Simulation summary

Bi4GeS8 (F-43m) by r2SCAN => ρ<sub>calc</sub> 5.33 g/cc, formation energy ΔE<sub>cp</sub> relative to the most competing phases 36 meV/atom, E<sub>coh</sub> 3.20 eV/atom